DFT results

Si(100)-(2×1), with one H on each dimer atom, etch step (*Si)2(*SiH)SiH + HCl(g) → (*Si)2SiHCl + *SiH2 (HCl breaking the Si-Si dimer bond; doped with P; P in place of a subsurface Si, two bonds from the site), 1.18 nm² cell / rev-vdW-DF2//r²SCAN+rVV10 (remark: r2SCAN+rVV10 missed its lab check on barriers; a state is metallic, and so sensitive to the k-mesh; for very heavy doping, and the dopant's effect is uncertain by about 0.1 eV) / ΔE‡ relative to the adsorbed reactants 1.14 eV / TS energy relative to isolated reactants 0.99 eV / reverse barrier 1.72 eV / effective barrier (largest energy rise from an earlier to a later state along the pathway) 1.14 eV
methylated amorphous SiO2 (a model of SiOCH), with 2.8 Si-CH3 and 1.4 OH per nm², reaction O-H* + Ru(EtCp)2 → O-Ru(EtCp)* + EtCpH (Ru(EtCp)2 = bis(ethylcyclopentadienyl)ruthenium) at a full inhibitor layer of butyl(dimethylamino)dimethylsilane (bound by SiMe2(nBu)(NMe2) + H* → SiC6H15* + C2H7N; 0.7 per nm²), 1.45 nm² cell / rev-vdW-DF2//r²SCAN+rVV10 (remark: not checked against measurements; one patch of a glass that a learned potential made; the slab may have a lower form) / E_TS relative to the separated reactants 2.04 eV / transition-state energy relative to the adsorbed state 2.68 eV / TS energy on the inhibited surface relative to that on the uninhibited surface, each at its best site 0.84 eV / ΔE_r for forming the adsorbed products from the non-interacting reactants 1.17 eV / reaction energy including product desorption, relative to the separated reactants 2.75 eV
cobalt (Co) (Fm-3m, #225), substitutional palladium impurity (PdCo) / DFT (PBEsol) (remark: the same calculation in RPBE missed its lab check) / relaxation volume 4.8 Å³ / dE_f/dε for biaxial strain in the (111) plane, tension positive -104 meV/% / ∂E_form/∂ε for [100] uniaxial loading with free lateral relaxation, tensile strain positive -19 meV/%
hydroxylated (-111) face of monoclinic-phase HfO₂ with singly coordinated OH at 2.3 nm⁻² and bridging OH at 2.3 nm⁻², band of the wag of CH2 bonded to C and Zn (mixed with the rock of CH3 bonded to C; one mode per cell) at the reacting site after the step O-H* + ZnEt2 → O-ZnEt* + C2H6, 1.3 nm² cell / rev-vdW-DF2 (remark: such values missed their lab check in r2SCAN+rVV10; the product may have lower forms) / harmonic wavenumber 1155 cm⁻¹
OH adsorbed on the Mo(110) surface precovered with 8.0 × 10^14 O atoms/cm², 1.12 nm² cell / rev-vdW-DF2 (remark: this method missed its lab check on clean surfaces) / formation energy with H₂O(g) and H₂(g) as reference states -1.19 eV / adsorption energy relative to that on the clean surface (positive = destabilized) 0.22 eV
In-Ga-O in the amorphous phase (In:Ga at. ratio 3:1), In atom (bonded to 5 O; 3.00 Å from the defect) at interstitial H (charge -1; as H on metal; nearest metals In at 1.8 Å, In at 2.0 Å, Ga at 2.8 Å, In at 3.0 Å and Ga at 3.7 Å) / HSE06 on r²SCAN geometries (remark: such values missed their lab check, which had only other elements; a learned potential made the glass; usually not the lowest form at this charge) / quadrupole coupling constant C_Q of ¹¹⁵In 321 MHz
the reaction W(N(CH3)2)* + H* → W* + HN(CH3)2* on W(110) / optB88-vdW//rev-vdW-DF2 (remark: the same calculation in rev-vdW-DF2 missed its lab check; the saddle is only one stage's, and another may be higher; DFT didn't follow the whole path) / activation energy relative to the separately adsorbed reactants 1.19 eV
4H-SiC (P63mc), interstitial Cu, 4H polytype, charge +1, no free-carrier scattering, 1e20 defects/cm³, averaged over directions / PBEsol (partly with r²SCAN force constants) + T-matrix and Boltzmann transport (remark: the same calculation in r2SCAN missed its lab check on dopants that give free carriers; the defect's scattering is probably a little low; from a small supercell, whose images affect the defect strongly) / lattice thermal conductivity suppression (1 − κ_L/κ_L,0) at 300 K 59 % / additional thermal resistivity at 300 K 3.4 m K/kW
amorphous In-Ga-Zn oxide (In:Ga:Zn = 2:3:1), 13 non-hydroxyl O atoms (those within 4 Å of the defect) at interstitial H (charge +1; as a hydroxyl; nearest metals Ga at 2.6 Å, In at 2.6 Å, Ga at 2.7 Å, In at 2.8 Å and In at 3.0 Å) / r2SCAN meta-GGA (remark: not checked against measurements; a learned potential made the glass; without the cell's charged background, about 0.2 eV higher per unit of positive charge) / average initial-state O 1s BE shift vs. the same atoms in the defect-free cell 0.12 eV
2-atom Rh cluster on TiN(111) terminated by a complete O layer at the positions of the next N layer, unreacted with the surface / RPBE (remark: the same calculation in r2SCAN+rVV10 missed its lab check; rests on an intact structure that is metastable against reacting with the surface; an idealized termination) / energy of the heaped or upright form less the flat-lying form 0.25 eV
decomposition of adsorbed NO to N and O adatoms over aluminum-terminated gamma-TiAl(110) / harmonic transition-state theory on rev-vdW-DF2 (remark: this method missed its lab check on barriers; no saddle was found on the path) / log10 of the forward rate constant in s⁻¹ at 200 °C 13.0 / log10 of the forward rate constant in s⁻¹ at 300 °C 13.1 / log10 of the forward rate constant in s⁻¹ at 400 °C 13.1 / log10 of the reverse rate constant in s⁻¹ at 300 °C, per site at unit coverages -19.2
a-InGaZnO₄ (low density, 4.75 g/cc), In atom (bonded to 4 O at 2.03 to 2.09 Å), defect-free, quenched sample 4 / HSE06 on r²SCAN geometries (remark: such values missed their lab check, which had only other elements; a learned potential made the glass) / quadrupole coupling constant C_Q of ¹¹⁵In 180 MHz
Si₀.₅Ge₀.₅(100)(2×1) with one H on each dimer atom and 3.3 HF per nm² adsorbed onto it, 1.23 nm² cell / r²SCAN+rVV10 (remark: a rebuilt layer, which a real surface needn't reach; one random arrangement of the alloy) / mean Bader charge per added hydrogen atom bonded to 1 Ge -0.31 e / ⟨d(H–Ge)⟩ for added H bonded to 1 Ge 1.534 angstrom
a parallel bilayer of MoSe2 midway between AbA BcB and AbA CaC stacking, sites lettered from the bottom, anions in capitals, doped by two symmetric gates, carriers at 300 K, atoms held fixed / r²SCAN+rVV10 (remark: not checked against measurements) / electronic free energy F_el referenced to AbA BcB stacking at a sheet hole density of 3×10¹³ cm⁻² 16.21 meV per unit cell / electronic free energy F_el referenced to AbA BcB stacking at a sheet hole density of 1×10¹³ cm⁻² 15.57 meV per unit cell / electronic free energy F_el referenced to AbA BcB stacking at a sheet hole density of 0.3×10¹³ cm⁻² 15.27 meV per unit cell / electronic free energy relative to AbA BcB stacking with no carriers 15.14 meV per unit cell / electronic free energy F_el referenced to AbA BcB stacking at a sheet electron density of 0.3×10¹³ cm⁻² 15.15 meV per unit cell / electronic free energy F_el referenced to AbA BcB stacking at a sheet electron density of 1×10¹³ cm⁻² 15.17 meV per unit cell
Ru(0001), with a quarter layer of O in hcp hollows (2×2), etch step *Ru + *OH + HBr(g) → *Ru-Br + H2O(g) (HBr turning OH into H2O; once the site has reacted with 1 HBr), 1.01 nm² cell / RPBE//r²SCAN+rVV10 (remark: not checked against measurements; a barrierless path may exist; a higher saddle may lie on the way; a lower path may exist; the reference surface relaxed to a lower form; the saddle covers only a later part of the step; the saddle covers only part of the step; the saddle may be that of another motion) / E_TS − E_products(ads) 0.14 eV
adsorbed Cu monomer on S-modified Ir(111) (¼ ML S) / r²SCAN+rVV10 (remark: this method missed its lab check on metal adatoms; the added element's arrangement is assumed) / energy of adsorption from the free atom (negative for stable adsorption) -3.320 eV
W(CO)₃(NH₃)(g) dissociating to W(CO)₂(NH₃)(g) and CO(g) / r²SCAN-D4//ωB97X-D3(BJ) (remark: not checked against measurements) / bond dissociation energy D_0 3.22 eV
gaseous YCp, name: (cyclopentadienyl)yttrium / binary-encounter-Bethe (BEB) theory on Hartree-Fock orbitals with an ωB97M-V threshold (remark: not checked against measurements; Hartree-Fock's electronic state may differ from DFT's; a ground state's spin is unsure) / total electron-impact ionization cross section Q_ion(8 eV) 2.53 Å² / total electron-impact ionization cross section Q_ion(10 eV) 4.23 Å² / total electron-impact ionization cross section Q_ion(12 eV) 5.96 Å² / total electron-impact ionization cross section Q_ion(15 eV) 7.84 Å² / total electron-impact ionization cross section Q_ion(20 eV) 10.7 Å² / total electron-impact ionization cross section Q_ion(30 eV) 14.3 Å²
gas-phase reaction MgCp(OSiMe3) → MgCp + OSiMe3 / ωB97M-V//PBE0-D3(BJ) (remark: not checked against measurements) / BDE at 298 K 488.9 kJ mol⁻¹ / ΔG_rxn at 298 K and 1 bar 436 kJ mol⁻¹ / ΔG_rxn at 500 K and 1 bar 397 kJ mol⁻¹ / ΔG_rxn at 700 K and 1 bar 358 kJ mol⁻¹
O–Kr pair (neutral atoms, isolated), lowest electronic state found, relative to the separate atoms / scalar-relativistic LDA (remark: not checked against measurements) / E_int at R = 1.6 Å 0.322 eV / E_int at R = 1.8 Å -0.123 eV / E_int at R = 2 Å 0.200 eV / E_int at R = 2.2 Å -0.118 eV / E_int at R = 2.4 Å -0.237 eV / E_int at R = 2.6 Å -0.232 eV
m-zirconium oxide, substitutional nitrogen impurity at the oxygen site paired with hydrogen in an interstitial position (N(O)–Hᵢ), charge +1, spin 1/2, on the O site with 3 Zr at a mean 2.09 Å, about C1 symmetry, nucleus: O with 4 Zr at 2.17 to 2.32 Å and 1 H at 2.31 Å, 2.79 Å from the atom with the most spin / DD-PBE0 on HSE06 geometries (remark: this charge is never the stable one) / ¹⁷O Fermi contact term -2.35 MHz / A_dip(¹⁷O) (A∥ = A_iso + 2A_dip) -1.85 MHz / oxygen-17 quadrupole coupling constant (QCC) -0.69 MHz / ∫(ρ↑ − ρ↓) dV over the atom's Voronoi cell 0.008 electrons
RuO(a) → Ru(a) + O(a) dissociation step on the Al-terminated RuAl(100) facet / rev-vdW-DF2 (remark: the program warned about an electronic state) / breaking Ru-O bond distance at the TS 2.67 angstrom / absolute value of the transition-state imaginary frequency, frozen slab 134 cm⁻¹ / q_Bader(ads) at the TS -3.16 e / zero-point energy contribution to the forward activation barrier -0.03 eV
wurtzite-structure Al₀.₇₅Sc₀.₂₅N with 4.17% of its cation sites occupied by In, stress-free, one quasi-random Al34Sc12In2N48 cell, lowest unconstrained path found for polarization reversal in 48 formula units / DFT (PBEsol) (remark: not checked against measurements) / ferroelectric switching energy barrier 72.4 meV per formula unit
5-layer stack of MoS2 in AbA CaC BcB CbC BcB stacking, sites lettered from the bottom, anions in capitals / r²SCAN+rVV10 (remark: not checked against measurements) / E_C − E_vac,top at 0.53 of the Γ→K path -4.401 eV / proportion of the conduction-band-edge state localised in layer 1 from the bottom 2 % / proportion of the conduction-band-edge state localised in layer 2 from the bottom 11 % / proportion of the conduction-band-edge state localised in layer 3 from the bottom 34 % / proportion of the conduction-band-edge state localised in layer 4 from the bottom 38 % / proportion of the conduction-band-edge state localised in layer 5 from the bottom 15 %